Task: estimate the PBEsol+D3 result for Se3S [P1] (remark: doubtful: it includes the strain energy of another functional's geometry).
Answer: ΔE_mix vs. C2221 Se and C2221 S 17.04 meV per atom

Q: What does DFT (LDA) give for Se3S5 [P1] (remark: doubtful: it includes the strain energy of another functional's geometry)?
A: The ΔE_mix vs. C2221 Se and C2221 S is 31.74 meV per atom.